Computed values

| Compound | System | Method | Remark | Reaction energy of the ligand's uptake [eV] |
|---|---|---|---|---|
| fluorinated monoclinic HfO2(-111), with 18.3 F per nm² | reaction Hf(C2H5)* + F* + Zn(C2H5)2(g) → Hf(C2H5)2* + ZnF(C2H5)(g) at a top Hf atom (originally bonded to 6 F; already out on the surface, 6.3 Å from its lattice site), in a rebuilt form of the surface, 1.31 nm² cell | HSE06-D3(BJ)//r2SCAN+rVV10 | not checked against measurements; the surface has many rebuilt forms, and lower ones may exist; the surface is metastable, as it has a lower form | 1.13 |